{"compound": "orthorhombic Ga3Ni6VTa2", "space_group": "Cmcm", "method": "r²SCAN", "bulk modulus B [GPa]": 193}